compound; symmetry; case; theory; result
ordered InSe0.5S0.5; P3m1, No. 156; -; r²SCAN+D3(BJ); "unit cell dimension a 3.948 Å; c-axis lattice parameter 24.84 Å"
MnP2Ti6; P31m, No. 157; W-for-Ti substitution (W(Ti)) (12-fold site), substitution level 1/18; r²SCAN; "unit cell dimension a 6.820 Å; c-axis lattice parameter 3.287 Å; average of the 12 shortest interatomic distances from the doping site 2.779 Å; relative change in volume per atom -0.156 %"